## CoTeI (Pmmn), +2.4% [100] uniaxial strain, lateral dimensions fixed
r2SCAN+rVV10 results
lowest optical phonon frequency at Γ (imaginary shown as negative): 51.26 cm-1

## Al3NP2 (P6_3mc)
r2SCAN results
lowest optical phonon frequency at Γ (imaginary shown as negative): 65.01 cm-1

## CdNa2SiSeTe3 (Cm)
PBEsol results
lowest optical phonon frequency at Γ (imaginary shown as negative): 41.96 cm-1

## AgK3Rb2O2Te (Pmm2), (100) plane strained biaxially by +1%
r2SCAN results
lowest optical phonon frequency at Γ (imaginary shown as negative): 51.33 cm-1
average ε∞: 3.203
directionally averaged long-wavelength refractive index: 1.790

## RuTi5 (P4/mmm)
PBEsol results
lowest optical phonon frequency at Γ (imaginary shown as negative): 108.1 cm-1
ρph(300 K) in the ab plane: 48.42 micro-ohm cm
c-axis electron-phonon resistivity at 300 K: 117.7 micro-ohm cm
e-ph coupling constant: 1.227
electron MFP at 300 K: 1.602 nm

## SiZrCN (R3m)
PBEsol results
lowest optical phonon frequency at Γ (imaginary shown as negative): 182.8 cm-1

## Pd3Zr (Pm-3m)
PBEsol results
lowest optical phonon frequency at Γ (imaginary shown as negative): 143.3 cm-1

## Rb2AuCuSe2 (C2/m)
LDA results
lowest optical phonon frequency at Γ (imaginary shown as negative): 23.28 cm-1

## ordered ZnSe0.25Te0.75 (Pmm2)
r2SCAN results
lowest optical phonon frequency at Γ (imaginary shown as negative): 51.22 cm-1
orientation-averaged phonon thermal conductivity at 300 K: 11.15 W/mK
average κL at 300 K (isotopically pure): 11.56 W/mK

## BCl (P4_2/nmc), external pressure of 1 GPa
LDA results
lowest optical phonon frequency at Γ (imaginary shown as negative): -38.70 cm-1

## Ba4Pt (P2/m)
rev-vdW-DF2 results
lowest optical phonon frequency at Γ (imaginary shown as negative): 25.54 cm-1

## ScYAs (P4/nmm)
PET-MAD-S 1.6 (machine-learned potential) results
lowest optical phonon frequency at Γ (imaginary shown as negative): 115.9 cm-1

## Mo2Si3C5 (R3m), +2% biaxial strain in the (0001) plane
r2SCAN results
lowest optical phonon frequency at Γ (imaginary shown as negative): 82.54 cm-1

## Al2NiCo (P4/mmm)
HSE06 results
lowest optical phonon frequency at Γ (imaginary shown as negative): 180.5 cm-1

## Co2CaSi2N (I4/mmm)
PBEsol results
lowest optical phonon frequency at Γ (imaginary shown as negative): 143.7 cm-1

## ZrMg2N2 (P-3m1), -2% uniaxial strain parallel to [0001]
PBEsol results
lowest optical phonon frequency at Γ (imaginary shown as negative): 179.0 cm-1